DFT results

zircon-type HfSiO4, vanadium at the Hf position, charge -1, spin 1, about Cs symmetry, nucleus: O with 1 Si at 1.62 Å, 1 V at 2.10 Å and 1 Hf at 2.22 Å, 2.1 Å from the atom with the most spin, mean of 2 alike | PBEsol on HSE06 geometries (remark: the sign means little, as η is near 1) | quadrupolar coupling constant χ of oxygen-17 3.26 MHz
amorphous form of In2O3, O atom (bonded to 3 In; 3.00 Å from the defect) at an O vacancy holding two H (charge 0; as two H on metals; the missing O was bonded to 4 In; nearest metals In at 2.1 Å, In at 2.2 Å, In at 2.4 Å, In at 2.9 Å and In at 3.9 Å) | LAK on r²SCAN geometries (remark: such values missed their lab check; a learned potential made the glass) | ¹⁷O quadrupole coupling C_Q (eQV_zz/h) 3.48 MHz
a-In-Zn-O (cation ratio In:Zn = 5:1), O atom (bonded to 4 In at 2.15 to 2.24 Å), quenched structure 4, no defects | r2SCAN meta-GGA (remark: such values missed their lab check; a learned potential made the glass) | ¹⁷O quadrupole coupling C_Q (eQV_zz/h) 1.26 MHz | EFG asymmetry parameter η 0.74
monoclinic InGaZnO4 (P2/m), Si_Ga-F_i pair, cation-ordered structure, total magnetic moment 2 μB for q = +2 and 1 μB for q = +1 | HISS (remark: the same atoms are lower as another defect; the pair isn't bound at some charges; from an extrapolated curve; such barriers missed their lab check, and real ones can be far lower) | ΔEb for electron capture, q = +2 (classical, from potential energy curves along the configuration coordinate) 0.62 eV
diamond cubic Si (Fd-3m), Au_Si-Bi_Si pair, μ_tot(q = 0) = 0 μB, μ_tot(q = -1) = 1 μB | HISS + one-dimensional multiphonon theory with HSE06 coupling (remark: the spin is unsure; other routes probably dominate; such values missed their lab check badly, and real capture can be far faster) | electron capture cross section by direct multiphonon emission at 300 K for the defect in charge state 0 4.9e-21 cm²
wurtzite AlN (P6_3mc), Si_Al-Vac_Al pair, charge +1, spin 3/2, about C1 symmetry, nucleus: Al with 4 N at 1.87 to 1.89 Å, 1.88 Å from the atom with the most spin | PBEsol on HSE06 geometries (remark: the ground state is unsure; the isotropic part lacks core polarization) | ²⁷Al Fermi contact coupling A_iso -8.15 MHz | axial part b of the aluminum-27 hyperfine interaction (A∥ = A_iso + 2b) 0.35 MHz
A-La2O3, Mn_i, atoms exchanged with reservoirs of the pure elements | rev-vdW-DF2 with HSE06 band edges (remark: a lower state may be missing; not checked against measurements) | formation energy for EF in the middle of the band gap 2.65 eV | favoured charge state with the Fermi energy at the middle of the band gap 2 e
O diffusion along the coincidence interface of Cu(111) with Ru(0001), 13:12 surface unit cells, twist angle 16.1°, in-plane strain in Ru of -2.7% and -2.7% | RPBE (remark: the same calculation in r2SCAN missed its lab check; an idealized interface; metastable, as the host can rebuild around the defect) | segregation energy referenced to the solute's lowest-energy site in bulk Cu (negative values favor segregation) -0.86 eV
O vacancy in the vicinity of the a-SiO2/a-ZrO2 interface, d = 3.0 Å from interface 2 into a-ZrO2, local coordination 4 × Zr | TASK (remark: one site in one model; a metastable level in HSE06; the glass itself may hold the carrier; the same calculation in HSE06 missed its lab check) | thermodynamic transition level ε(+1/0) relative to the valence band maximum of amorphous ZrO2 4.01 eV
InF3(01-12) facet, ligand transfer F* + SiHCl(CH3)2 → H* + SiFCl(CH3)2, which hands H to a top In atom (originally bonded to 6 F), A = 1.17 nm² per surface cell | ωB97M-V//r²SCAN+rVV10 (remark: not checked against measurements) | adsorption energy before reaction (negative if bound) -0.39 eV
amorphous In-Ga-Zn oxide (In:Ga:Zn = 5:1:6), Zn atom (bonded to 4 O at 1.88 to 2.06 Å), defect-free, quenched sample 5 | r2SCAN meta-GGA (remark: such values missed their lab check; a learned potential made the glass) | ⁶⁷Zn quadrupole coupling constant (C_Q) -25.6 MHz | EFG asymmetry parameter η 0.33
cubic diamond (C), Tc_C, charge 0, spin 1/2, about D2d symmetry, nucleus: Tc with 12 C at 1.83 to 2.59 Å, part of the defect and with the most spin | PBEsol on HSE06 geometries (remark: transition-metal guests' couplings missed their lab check; the orbital term is left out, and may be large) | isotropic ⁹⁹Tc hyperfine coupling a -118 MHz | ⁹⁹Tc dipolar hyperfine constant b (A∥ = a + 2b) 116 MHz
theta-Al2O3, F_O-Ga_Al pair, charge-state-specific ground-state geometry | HSE06 hybrid DFT (remark: the pair may not be bound; not checked against measurements) | ε(+1/-1) − E_VBM at ΔV/V = -1.5% (hydrostatic) 5.236 eV | ε(+1/-1) − E_VBM at ΔV/V = +1.5% (hydrostatic) 5.170 eV | thermodynamic transition level ε(+1/-1) relative to the valence band maximum under -2% biaxial strain in the (001) plane 5.275 eV | thermodynamic transition level ε(+1/-1) relative to the valence band maximum under +2% biaxial strain in the (001) plane 5.136 eV | CTL (+1/-1) referenced to the valence band edge at -1% strain, uniaxial loading along [100] 5.218 eV | CTL (+1/-1) referenced to the valence band edge at +1% strain, uniaxial loading along [100] 5.193 eV
amorphous In-Ga-Zn oxide (In:Ga:Zn = 3:2:1), Ga atom (with a share of the trapped electrons; neighbours O at 1.90, 1.92 and 1.98 Å; nearest metal In at 2.69 Å; 2.34 Å from the defect) at interstitial H (charge -1; as a hydroxyl; nearest metals Ga at 2.3 Å, In at 2.5 Å, Ga at 2.5 Å, In at 2.6 Å and In at 2.9 Å) | LAK ΔSCF on r²SCAN geometries (remark: not checked against measurements; a learned potential made the glass; metals trap two of the electrons, and in HSE06 such forms are almost never as stable as charge +1; includes a lasting rearrangement of the glass; without the cell's charged background, about 0.2 eV higher per unit of positive charge) | ΔEB(Ga 2p) with respect to the pristine-film Ga average -0.43 eV
amorphous SnO2 network, reaction Sn-O + H2O → Sn-OH + H-O of one molecule with one Sn-O bond, attack on Sn bonded to 7 O, cleaving one typical 2.04 Å bond to O that links 3 Sn, at 109° and 133° to that bond | PBE0-D3(BJ) on r²SCAN+rVV10 geometries (remark: barely checked against measurements; a learned potential made the glass; probably about 0.2 eV too low, to judge by coupled cluster on molecules; the search is unsure in glasses with a metal) | transition state energy ETS (referenced to the free gas and pristine glass) 2.48 eV
N at the coincidence interface of Ir(111) with β-Si3N4(0001), one solute atom per 1.60 nm², matched at 25:3 surface cells, rotated by 30°, Si3N4 strained by 3.2% and 3.2% | r2SCAN meta-GGA (remark: this method missed its lab check; an idealized interface, with no sites tried inside the Si3N4; may include a gain of the host's own; the fracture surfaces are metastable; includes a transfer of charge that parted faces wouldn't have) | ΔW_sep per solute atom (Rice-Wang), solute on the Si3N4 fracture surface, negative for embrittlement 0.90 eV | ΔW_sep (solute on the Si3N4 fracture surface) 0.09 J/m^2
Ru(0001) + 1.3 I/nm² (adsorbed on the bare surface), reaction 1/2 I2(g) → I(surface), A = 0.76 nm² per surface cell | r²SCAN+rVV10 (remark: this method missed its lab check) | mean ΔE_rxn from zero up to this coverage -2.75 eV
reaction Ti(CH3CH(CH3)O)4* → Ti(CH3CH(CH3)O)3* + CH3CH(CH3)O* on Si-terminated C54-TiSi2(111) precovered with 7.7 CH3 per nm², lateral cell area: 1.82 nm² | RPBE//rev-vdW-DF2 (remark: the surface itself rearranges; the layer rearranges into a higher form than its reference, and a lower one may exist; a lower path, on which other bonds change too, may exist; it binds differently on the clean surface) | TS energy shift, covered minus clean surface, gas-referenced 3.97 eV
La-doped HfO2/SiO2 gate stack on Si(001), Si dangling bond (backed by two Si and one O) with added OH (charge 0; 0.7 Å into the amorphous SiO2 from the Si/SiO2 interface at the channel's lower face; nearest its centre are O at 0.5 Å, H at 1.0 Å and Si at 1.3 Å) in a stack | PBEsol on HSE06 geometries (remark: atoms' shifts narrowly missed their lab check; one small model of the interface) | defect-induced O 1s BE shift in the initial-state approximation (one atom, 3.8 Å from the defect center) 0.13 eV | defect-induced O 1s BE shift in the initial-state approximation (one atom, 3.9 Å from the defect center) -0.06 eV | average initial-state Si 2p BE shift due to the defect for 2 atoms 4.0 Å from its center 0.01 eV | defect-induced Si 2p BE shift in the initial-state approximation (one atom, 4.2 Å from the defect center) -0.03 eV | defect-induced Si 2p BE shift in the initial-state approximation (one atom, 4.4 Å from the defect center) 0.08 eV | defect-induced Si 2p BE shift in the initial-state approximation (one atom, 4.5 Å from the defect center) -0.02 eV
a-In–Ga–Zn–O with cation ratio In:Ga:Zn = 3:1:2, O atom (bonded to 4 In; to 3 In without the defect; 2.63 Å from the defect) at an O vacancy with one H 2.0 Å away (charge -1; as H on metal; the missing O was bonded to 3 In; the metals nearest to the vacant site are In at 1.7 Å, In at 1.7 Å, In at 2.2 Å, Ga at 3.6 Å and Ga at 3.6 Å) | LAK on r²SCAN geometries (remark: such values missed their lab check; a learned potential made the glass; metals trap two of the electrons, and in HSE06 such forms are almost never as stable as charge +1) | ¹⁷O quadrupole coupling C_Q (eQV_zz/h) 3.07 MHz
N at the fcc Cu Σ17(410)[001] symmetric tilt grain boundary, one solute per 0.79 nm² of boundary area | r2SCAN meta-GGA (remark: this method missed its lab check) | segregation energy from interstitial solution in bulk copper to the energetically most favourable site (negative if bound) -1.07 eV
aqueous oxidation of the Si-H bond of SiH2(CH3)-H (a cluster model of hydrogen-rich SiC or SiCO) by peracetic acid, 3 additional explicit water molecules, 1 M etchant, stepwise oxidation | ωB97M-V/SMD//B3LYP-D4 (remark: this method missed its lab check) | gas-phase electronic term ΔE‡_gas of the Gibbs energy of activation at 25 °C 151.6 kJ mol⁻¹ | continuum solvation contribution to the Gibbs energy of activation at 25 °C -49.5 kJ mol⁻¹ | zero-point energy contribution to the Gibbs free energy of activation at 25 °C -2.6 kJ mol⁻¹ | ΔH_therm contribution to ΔG‡(25 °C) 0.9 kJ mol⁻¹ | contribution of the entropy of activation to ΔG‡ at 25 °C (−TΔS‡) 41.5 kJ mol⁻¹
perovskite-type SrHfO3 with 1 Zn on the Hf sublattice and 1 vacancy on the O sublattice per 8 formula units, 0 K clamped monodomain response, lowest-energy atomic arrangement found, zero-stress geometry in P1, axes apc ≤ bpc ≤ cpc | r²SCAN+rVV10 with PBEsol's Born charges and ε∞ (remark: this method missed its lab check) | lowest principal static dielectric constant 21.6 | intermediate principal static dielectric constant 25.5 | static relative permittivity εr (maximum principal value) 27.9
reaction of H3PO4 with TiF3(NH2) in aqueous solution to form NH3 and TiF3(OP(O)(OH)2), 1 mol dm⁻³ in pure water, undissociated forms, no explicit solvent | ωB97M-V/C-PCM//B3LYP-D4 (remark: checked against only a few measurements) | change in Gibbs energy on reaction at 25 °C -37.9 kJ mol⁻¹